Computed values

formula	space group	case	theory	remark	result
DyCuS2	Pnma	-	DFT (r2SCAN)	4f levels left out	pressure coefficient of the band gap dE_g/dP -15.6 meV/GPa; theoretical band gap volume deformation potential 1.23 eV; theoretical dE_g^dir/d ln V 0.34 eV; bulk modulus of elasticity 78.7 GPa
rhombohedral LaSc₃Al₈ intermetallic	R3m	-	DFT (r2SCAN)	-	average La Bader charge 0.99 e; average Sc Bader charge 1.37 e; average Al Bader charge -0.64 e
hexagonal GaZr₄C₂P	P-6m2	-	DFT (r2SCAN)	-	unscreened Drude plasma energy 3.73 eV; lowest bare plasma energy over all polarisations 1.41 eV; lowest plasmon frequency 18.50 eV; solar absorptance αs (opaque) 51 %; daylight transmission at 10 nm thickness 28 %; width of the hyperbolic region 0.00 eV
tetragonal rubidium americium telluride RbAmTe₄	P4/nbm	-	r²SCAN+rVV10	-	4p-projected electron count per Rb site in the occupied bands 6.0; mean energy of the filled rubidium 4p states measured from the Fermi level -11.32 eV; 6d-projected electron count per Am site in the occupied bands 2.0; 5f-projected electron count per Am site in the occupied bands 6.6; mean energy of the filled americium 5f states measured from the Fermi level -0.54 eV; 5s-projected electron count per Te site in the occupied bands 1.8
trigonal thallium silver neptunium chloride TlAgNpCl₆	P-31c	-	r²SCAN+U	-	nearest-neighbour Np–Cl distance 2.63 Å; nearest-neighbour Ag–Cl distance 2.76 Å; nearest-neighbour Tl–Cl distance 3.19 Å
rhombohedral Ni₂Bi₃ intermetallic	R-3c	-	DFT (r2SCAN)	-	interband imaginary permittivity ε″ at 0.5 eV 126; interband imaginary permittivity ε″ at 0.75 eV 101; interband imaginary permittivity ε″ at 1 eV 66; interband imaginary permittivity ε″ at 1.25 eV 43; interband imaginary permittivity ε″ at 1.5 eV 26; interband imaginary permittivity ε″ at 2 eV 22
tetragonal C₈H₁₆O₄	I4	-	r²SCAN+rVV10	-	electric field gradient Vzz at O 17.1 ×10²¹ V/m²; EFG asymmetry parameter η at the O site 0.87; abs(CQ) for O 10.6 MHz; highest NQR transition frequency for O 2.86 MHz
monoclinic strontium calcium vanadium fluoride SrCa₂VF₈	P2/m	-	hybrid DFT (HSE06)	-	theoretical electronic band gap 3.60 eV
Nb3W4Cr	P4/mmm	-	DFT (r2SCAN)	-	unscreened Drude plasma energy 6.91 eV; lowest bare plasma energy over all polarisations 5.91 eV; lowest plasmon frequency 23.97 eV; LSPR quality factor −ε′/ε″ (λ = 633 nm) 0.15; solar absorptance αs (opaque) 34 %; daylight transmission at 10 nm thickness 16 %
cubic scandium aluminum oxide Sc₃Al₅O₁₂	Ia-3d	-	DFT (r2SCAN)	-	valence-band separation Ev1 − Ev2 0.00 eV
Cs5H4Br	C2/m	-	r²SCAN+rVV10	-	electron band mass 1.00 mₑ
monoclinic RbAgS₂O₈	C2/m	-	r²SCAN shifted to the HSE06 gap	-	theoretical absorption edge offset above Eg 0.01 eV; direct optical absorption onset E_onset at 10 μm⁻¹ 1.88 eV; coefficient of direct absorption for 589 nm light 19 per μm; ideal solar cell efficiency for a 0.5 μm thick absorber with direct absorption only 28.5 %
orthorhombic strontium lanthanum vanadium oxide Sr₃LaV₂O₈	Amm2	-	r²SCAN+U	-	nearest-neighbour V–O distance 1.90 Å; nearest-neighbour La–O distance 2.33 Å; nearest-neighbour Sr–O distance 2.42 Å
triclinic C₆H₁₀Cu₄I₄N₈S₂	P-1	-	r²SCAN+rVV10	-	formation energy 0.00 eV atom⁻¹
trigonal cesium sodium nickel hydride CsNaNiH₆	P312	-	hybrid DFT (HSE06)	-	theoretical electronic band gap 4.72 eV
orthorhombic yttrium manganese telluride Y₅Mn₂Te₂	Cmcm	-	r²SCAN+rVV10	-	compression modulus 60 GPa
monoclinic BaNaBSe₃	C2/m	-	r²SCAN+rVV10	-	electron DOS mass mde 1.4 mₑ; effective density of states in the conduction band at 300 K 4.3e+19 cm⁻³; spacing of the two lowest CBs 0.37 eV; effective mass of a hole (m*h) 0.80 mₑ; hole DOS effective mass 2.1 mₑ; effective density of states in the valence band at 300 K 7.7e+19 cm⁻³
cubic ordered Mg₀.₅Zn₀.₅Au	Fm-3m	-	DFT (r2SCAN)	metallic, and in good metals electrons carry most of the heat	B/G 4.30; longitudinal sound velocity 3.46 km/s; shear wave velocity 1.46 km/s; average acoustic velocity 1.65 km/s; θ_Debye 193 K; minimum lattice thermal conductivity 0.55 W/(m·K)
orthorhombic Ba₅Sr intermetallic	Cmmm	-	DFT (r2SCAN)	-	average Bader volume per Ba atom 62.8 Å3; average Bader volume per Sr atom 74.8 Å3
Pu2Cl3F	C2/m	-	r²SCAN+U	-	Pu 6d projected DOS at the Fermi level (states/eV per Pu atom) 0.044; Pu 5f projected DOS at the Fermi level (states/eV per Pu atom) 2.07; Cl 3p projected DOS at the Fermi level (states/eV per Cl atom) 0.026; F 2p projected DOS at the Fermi level (states/eV per F atom) 0.017
Pd4SiAs	Pnma	-	DFT (r2SCAN)	-	Drude plasma energy ħΩ_p 3.37 eV; Fermi velocity vF (rms) 4.26 ×10⁵ m/s; ρ·λ 21.1 ×10⁻¹⁶ Ω m²; minimum plasma frequency 3.01 eV; max. plasma freq. 3.56 eV; ρλ along the most favorable axis 18.6 ×10⁻¹⁶ Ω m²
Y2Ir4Ga3Al	P-4m2	-	DFT (r2SCAN)	-	absorption cross section per particle volume (C_abs/V) for a small sphere immersed in water, 400 to 700 nm 14 μm²/μm³; absorption cross section per particle volume (C_abs/V) for a small sphere immersed in water, 700 to 1350 nm 5.9 μm²/μm³
orthorhombic Hf₂CaTeO₈	Cmmm	-	DFT (r2SCAN)	-	electron DOS mass mde 1.2 mₑ; effective density of states in the conduction band at 300 K 3.3e+19 cm⁻³; spacing of the two lowest CBs 2.13 eV; effective mass of a hole (m*h) 2.4 mₑ; hole DOS effective mass 2.3 mₑ; effective density of states in the valence band at 300 K 8.9e+19 cm⁻³
tetragonal zinc tin antimonide ZnSnSb₂	P-4m2	Sn-119 Moessbauer spectrometry	r²SCAN+rVV10	-	δIS (Sn, rel. to CaSnO₃ or SnO₂) 1.98 mm/s; Sn quadrupole splitting 0.10 mm/s; electric field gradient Vzz at Sn -1.22 ×10²¹ V/m²; EFG asymmetry parameter η at the Sn site 0.00